First-principles data

lanthanum arsenide LaAs₂ (space group No. 9) | a switching path (energies and Berry phases in r2SCAN+rVV10) | ideal switching field 29.4 MV/cm
TlOH·H₂O (space group No. 7) | a switching path | ideal switching field 10.4 MV/cm
WSF4 (space group I4mm) | a switching path (energies and Berry phases in r2SCAN+rVV10) | ideal switching field 33.2 MV/cm
strontium bismuth niobium oxide Sr₂BiNbO₆ (space group No. 146) | a switching path (energies and Berry phases in r2SCAN) | ideal switching field 21.5 MV/cm
aluminum tin fluoride AlSnF₅ (space group No. 75) | a switching path (energies and Berry phases in r2SCAN) | ideal switching field 27.6 MV/cm
Ag₃GeS₃Cl (space group No. 36) | a switching path (energies and Berry phases in r2SCAN) | ideal switching field 53.7 MV/cm
CaBrCl (space group No. 62) | a symmetry test for polarity (on r2SCAN+rVV10's structure) | ideal switching field 0.0 MV/cm
BiCrO3 (space group R3c) | a switching path (energies and Berry phases in r2SCAN) | ideal switching field 7.4 MV/cm
KTbGeS₄ (space group No. 4) | a switching path (energies and Berry phases in r2SCAN) | ideal switching field 10.5 MV/cm
CaNbO₂N (space group No. 9) | a switching path (energies and Berry phases in r2SCAN) | ideal switching field 8.3 MV/cm
tetragonal BaSnF₄ | a symmetry test for polarity (on r2SCAN+rVV10's structure) | ideal switching field 0.0 MV/cm
cesium yttrium fluoride Cs₂YF₅ (space group No. 123) | a symmetry test for polarity (on r2SCAN's structure) | ideal switching field 0.0 MV/cm
DyCuW2O8 (space group P-1) | a symmetry test for polarity (on r2SCAN's structure) | ideal switching field 0.0 MV/cm
TiO(OH)₂ (space group No. 38) | a switching path (energies and Berry phases in r2SCAN+D4) | ideal switching field 16.3 MV/cm
barium niobium oxide Ba₂Nb₂O₇ (space group No. 36) | a switching path (energies and Berry phases in r2SCAN) | ideal switching field 1.5 MV/cm
LiBe2BS4 (space group I-4) | a symmetry test for polarity (on r2SCAN's structure) | ideal switching field 0.0 MV/cm